Computed values

According to GGA-PBEsol, magnesium and tungsten co-doped Hf0.5Zr0.5O2, monoclinic P21/c polymorph, 6.25% and 6.25% of cation sites respectively (stress-free, one quasi-random Hf14Zr14Mg2W2O64 cell) (remark: not checked against measurements) has a shortest edge of the pseudocubic cell of 5.098 Å, a middle edge of the pseudocubic cell of 5.170 Å and a longest edge of the pseudocubic cell of 5.268 Å.
At the HSE level, monoclinic (P21/c) HfO2 with S on 6.25% of the anion sites (stress-free, Hf32O60S4 cell) (remark: not checked against measurements) shows a shortest edge of the pseudocubic cell of 5.185 Å, a middle edge of the pseudocubic cell of 5.233 Å and a longest edge of the pseudocubic cell of 5.270 Å.
At the r2SCAN+rVV10 level, gallium-doped ZrO2, antipolar orthorhombic phase (Pbca), 6.25% of cation sites doped, 1.56% of oxygen sites vacant as compensation (clamped to the polar phase's (001) plane at -2% biaxial strain, in its own lowest orientation, one quasi-random Zr30Ga2O63 cell) (remark: not checked against measurements) shows a shortest edge of the pseudocubic cell of 4.950 Å, a middle edge of the pseudocubic cell of 5.156 Å and a longest edge of the pseudocubic cell of 5.247 Å.
According to r2SCAN+rVV10, polar o-HfO2 with 6.25% of the cations replaced by Er and 1.56% of the O sites left vacant as compensation (clamped to the polar phase's (001) plane at +2% biaxial strain, in its own lowest orientation, one quasi-random Hf30Er2O63 cell) (remark: not checked against measurements) has a shortest edge of the pseudocubic cell of 4.976 Å, a middle edge of the pseudocubic cell of 5.132 Å and a longest edge of the pseudocubic cell of 5.349 Å.
At the DFT-LDA level, Hf0.5Zr0.5O2 in the polar orthorhombic Pca2_1 phase (clamped to the polar phase's (101) plane at +3% biaxial strain, in its own lowest orientation, one quasi-random Hf16Zr16O64 cell) (remark: not checked against measurements) shows a shortest edge of the pseudocubic cell of 5.030 Å, a middle edge of the pseudocubic cell of 5.147 Å and a longest edge of the pseudocubic cell of 5.208 Å.
According to r2SCAN+rVV10, barium-doped Hf0.25Zr0.75O2, antipolar orthorhombic phase (Pbca), 6.25% of cation sites doped, 3.12% of oxygen sites vacant as compensation (stress-free, one quasi-random Zr23Hf7Ba2O62 cell) (remark: not checked against measurements) has a shortest edge of the pseudocubic cell of 5.019 Å, a middle edge of the pseudocubic cell of 5.140 Å and a longest edge of the pseudocubic cell of 5.296 Å.
At the GGA-PBEsol level, antipolar orthorhombic ZrO2 (Pbca) with 3.12% of the cations replaced by La and 1.56% of the anions by Cl (stress-free, one quasi-random Zr31LaO63Cl cell) (remark: not checked against measurements) shows a shortest edge of the pseudocubic cell of 5.052 Å, a middle edge of the pseudocubic cell of 5.103 Å and a longest edge of the pseudocubic cell of 5.279 Å.
According to DFT-LDA, polar o-Hf0.5Zr0.5O2 with 3.12% of the cations replaced by Sr and 1.56% of the O sites left vacant as compensation (clamped to the polar phase's (111) plane at -2% biaxial strain, in its own lowest orientation, one quasi-random Zr16Hf15SrO63 cell) (remark: not checked against measurements) has a shortest edge of the pseudocubic cell of 4.970 Å, a middle edge of the pseudocubic cell of 5.004 Å and a longest edge of the pseudocubic cell of 5.163 Å.
According to r²SCAN, Y,V co-doped antipolar orthorhombic Pbca Hf0.5Zr0.5O2 with 9.38% Y and 9.38% V on the cation sites (stress-free, one quasi-random Hf13Zr13Y3V3O64 cell) (remark: not checked against measurements) has a shortest edge of the pseudocubic cell of 5.019 Å, a middle edge of the pseudocubic cell of 5.086 Å and a longest edge of the pseudocubic cell of 5.244 Å.
At the r2SCAN+rVV10 level, t-HfO2:Mg (P42/nmc) with 6.25% Mg on the cation sublattice and 3.12% charge-compensating V_O on the O sublattice (clamped to the polar phase's (111) plane at -2% biaxial strain, in its own lowest orientation, one quasi-random Hf30Mg2O62 cell) (remark: not checked against measurements; the tetragonal cell is distorted, and is tetragonal only on average) shows a shortest edge of the pseudocubic cell of 5.062 Å, a middle edge of the pseudocubic cell of 5.074 Å and a longest edge of the pseudocubic cell of 5.216 Å.
At the GGA-PBEsol level, Ce-substituted Pbca ZrO2 (antipolar orthorhombic), Ce/(all cations) = 6.25% (clamped to the polar phase's (001) plane at +2% biaxial strain, in its own lowest orientation, one quasi-random Zr30Ce2O64 cell) (remark: not checked against measurements) shows a shortest edge of the pseudocubic cell of 4.967 Å, a middle edge of the pseudocubic cell of 5.179 Å and a longest edge of the pseudocubic cell of 5.379 Å.
According to r²SCAN, yttrium-doped HfO2, antipolar orthorhombic phase (Pbca), 6.25% of cation sites doped, 1.56% of oxygen sites vacant as compensation (clamped to the polar phase's (001) plane at +1% biaxial strain, in its own lowest orientation, one quasi-random Hf30Y2O63 cell) (remark: not checked against measurements) has a shortest edge of the pseudocubic cell of 5.005 Å, a middle edge of the pseudocubic cell of 5.096 Å and a longest edge of the pseudocubic cell of 5.313 Å.
According to r²SCAN, non-polar orthorhombic (Pbcn) ZrO2 with N on 3.12% of the anion sites and Cl on 3.12% of the anion sites (stress-free, Zr32O60N2Cl2 cell) (remark: not checked against measurements) has a shortest edge of the pseudocubic cell of 5.039 Å, a middle edge of the pseudocubic cell of 5.256 Å and a longest edge of the pseudocubic cell of 5.728 Å.
According to r2SCAN+rVV10, aluminum-doped HfO2, antipolar orthorhombic phase (Pbca), 12.5% of cation sites doped, 3.12% of oxygen sites vacant as compensation (clamped to the polar phase's (001) plane at 0% biaxial strain, in its own lowest orientation, one quasi-random Hf28Al4O62 cell) (remark: not checked against measurements) has a shortest edge of the pseudocubic cell of 4.973 Å, a middle edge of the pseudocubic cell of 4.985 Å and a longest edge of the pseudocubic cell of 5.248 Å.
At the r2SCAN+rVV10 level, Al,H-codoped t-Hf0.5Zr0.5O2 (P42/nmc) with 6.25% Al on the cation sublattice and 3.12% H on the anion sublattice (stress-free, one quasi-random Hf15Zr15Al2O62H2 cell) (remark: not checked against measurements; the tetragonal cell is distorted, and is tetragonal only on average) shows a shortest edge of the pseudocubic cell of 5.047 Å, a middle edge of the pseudocubic cell of 5.053 Å and a longest edge of the pseudocubic cell of 5.202 Å.
At the GGA-PBEsol level, Mg,Ta co-doped antipolar orthorhombic Pbca ZrO2 with 3.12% Mg and 6.25% Ta on the cation sites (stress-free, one quasi-random Zr29Ta2MgO64 cell) (remark: not checked against measurements) shows a shortest edge of the pseudocubic cell of 5.008 Å, a middle edge of the pseudocubic cell of 5.061 Å and a longest edge of the pseudocubic cell of 5.235 Å.
According to DFT-LDA, barium-doped Hf0.5Zr0.5O2, antipolar orthorhombic phase (Pbca), 3.12% of cation sites doped, 1.56% of oxygen sites vacant as compensation (clamped to the polar phase's (111) plane at +1% biaxial strain, in its own lowest orientation, one quasi-random Zr16Hf15BaO63 cell) (remark: not checked against measurements) has a shortest edge of the pseudocubic cell of 5.009 Å, a middle edge of the pseudocubic cell of 5.068 Å and a longest edge of the pseudocubic cell of 5.238 Å.
According to DFT-LDA, barium and molybdenum co-doped HfO2, monoclinic P21/c polymorph, 3.12% and 3.12% of cation sites respectively (stress-free, one quasi-random Hf30BaMoO64 cell) (remark: not checked against measurements) has a shortest edge of the pseudocubic cell of 5.066 Å, a middle edge of the pseudocubic cell of 5.164 Å and a longest edge of the pseudocubic cell of 5.201 Å.
At the HSE level, HfO2:V,N (P21/c monoclinic) with 12.5% cation-site V and 6.25% anion-site N (stress-free, one quasi-random Hf28V4O60N4 cell) (remark: not checked against measurements) shows a shortest edge of the pseudocubic cell of 5.109 Å, a middle edge of the pseudocubic cell of 5.124 Å and a longest edge of the pseudocubic cell of 5.315 Å.
At the DFT-LDA level, aluminum and molybdenum co-doped Hf0.5Zr0.5O2, monoclinic P21/c polymorph, 12.5% and 6.25% of cation sites respectively (stress-free, one quasi-random Hf13Zr13Al4Mo2O64 cell) (remark: not checked against measurements) shows a shortest edge of the pseudocubic cell of 5.021 Å, a middle edge of the pseudocubic cell of 5.072 Å and a longest edge of the pseudocubic cell of 5.238 Å.
According to r²SCAN, tetragonal (P42/nmc) Hf0.5Zr0.5O2 with Y on 6.25% of the cation sites and H on 3.12% of the anion sites (stress-free, one quasi-random Hf15Zr15Y2O62H2 cell) (remark: not checked against measurements; the tetragonal cell has distorted in this method) has a shortest edge of the pseudocubic cell of 5.097 Å, a middle edge of the pseudocubic cell of 5.101 Å and a longest edge of the pseudocubic cell of 5.218 Å.
According to GGA-PBEsol, strontium-doped Hf0.5Zr0.5O2, antipolar orthorhombic phase (Pbca), 6.25% of cation sites doped, 3.12% of oxygen sites vacant as compensation (clamped to the polar phase's (111) plane at +2% biaxial strain, in its own lowest orientation, one quasi-random Hf15Zr15Sr2O62 cell) (remark: not checked against measurements) has a shortest edge of the pseudocubic cell of 5.058 Å, a middle edge of the pseudocubic cell of 5.151 Å and a longest edge of the pseudocubic cell of 5.300 Å.
According to DFT-LDA, scandium-doped ZrO2, antipolar orthorhombic phase (Pbca), 12.5% of cation sites doped, 3.12% of oxygen sites vacant as compensation (clamped to the polar phase's (001) plane at +2% biaxial strain, in its own lowest orientation, one quasi-random Zr28Sc4O62 cell) (remark: not checked against measurements) has a shortest edge of the pseudocubic cell of 4.932 Å, a middle edge of the pseudocubic cell of 5.125 Å and a longest edge of the pseudocubic cell of 5.251 Å.
At the r2SCAN+rVV10 level, non-polar orthorhombic HfO2 (space group Pbcn) doped with 6.25 cat.% La and charge-balanced by oxygen vacancies on 1.56% of oxygen sites (clamped to the polar phase's (111) plane at +2% biaxial strain, in its own lowest orientation, one quasi-random Hf30La2O63 cell) (remark: not checked against measurements) shows a shortest edge of the pseudocubic cell of 5.049 Å, a middle edge of the pseudocubic cell of 5.216 Å and a longest edge of the pseudocubic cell of 5.512 Å.
At the DFT-LDA level, erbium-doped Hf0.5Zr0.5O2, antipolar orthorhombic phase (Pbca), 6.25% of cation sites doped, 1.56% of oxygen sites vacant as compensation (clamped to the polar phase's (111) plane at -2% biaxial strain, in its own lowest orientation, one quasi-random Hf15Zr15Er2O63 cell) (remark: not checked against measurements) shows a shortest edge of the pseudocubic cell of 4.948 Å, a middle edge of the pseudocubic cell of 5.009 Å and a longest edge of the pseudocubic cell of 5.164 Å.
At the DFT-LDA level, ZrO2 in the polar orthorhombic Pca2_1 phase (clamped to the polar phase's (101) plane at -2% biaxial strain, in its own lowest orientation) (remark: not checked against measurements) shows a shortest edge of the pseudocubic cell of 4.916 Å, a middle edge of the pseudocubic cell of 5.022 Å and a longest edge of the pseudocubic cell of 5.215 Å.
At the DFT-LDA level, O-deficient, Sc-doped monoclinic Hf0.75Zr0.25O2 (P21/c), 12.5% of cation sites holding Sc and 3.12% of O sites empty for charge neutrality (stress-free, one quasi-random Hf21Zr7Sc4O62 cell) (remark: not checked against measurements) shows a shortest edge of the pseudocubic cell of 5.077 Å, a middle edge of the pseudocubic cell of 5.127 Å and a longest edge of the pseudocubic cell of 5.223 Å.
At the GGA-PBEsol level, tetragonal (P42/nmc) ZrO2 with Ho on 18.8% of the cation sites and compensating vacancies on 4.69% of the O sites (stress-free, one quasi-random Zr26Ho6O61 cell) (remark: not checked against measurements; nearer to cubic than to tetragonal) shows a shortest edge of the pseudocubic cell of 5.125 Å, a middle edge of the pseudocubic cell of 5.129 Å and a longest edge of the pseudocubic cell of 5.131 Å.
At the r²SCAN level, polar o-Hf0.5Zr0.5O2 with 3.12% of the cations replaced by Be and 1.56% of the O sites left vacant as compensation (clamped to the polar phase's (111) plane at 0% biaxial strain, in its own lowest orientation, one quasi-random Zr16Hf15BeO63 cell) (remark: not checked against measurements) shows a shortest edge of the pseudocubic cell of 5.056 Å, a middle edge of the pseudocubic cell of 5.091 Å and a longest edge of the pseudocubic cell of 5.261 Å.
At the GGA-PBEsol level, vacancy-compensated antipolar Pbca-HfO2 (6.25 cation% Y, 6.25 cation% Gd, 3.12% of O sites vacant) (stress-free, one quasi-random Hf28Y2Gd2O62 cell) (remark: not checked against measurements) shows a shortest edge of the pseudocubic cell of 5.055 Å, a middle edge of the pseudocubic cell of 5.109 Å and a longest edge of the pseudocubic cell of 5.217 Å.
According to DFT-LDA, ZrO2:Sc,H (P21/c monoclinic) with 6.25% cation-site Sc and 3.12% anion-site H (stress-free, one quasi-random Zr30Sc2O62H2 cell) (remark: not checked against measurements) has a shortest edge of the pseudocubic cell of 5.091 Å, a middle edge of the pseudocubic cell of 5.161 Å and a longest edge of the pseudocubic cell of 5.246 Å.
According to r2SCAN+rVV10, monoclinic (P21/c) ZrO2 with Ge on 3.12% of the cation sites and Sn on 3.12% of the cation sites (stress-free, one quasi-random Zr30GeSnO64 cell) (remark: not checked against measurements) has a shortest edge of the pseudocubic cell of 5.128 Å, a middle edge of the pseudocubic cell of 5.186 Å and a longest edge of the pseudocubic cell of 5.332 Å.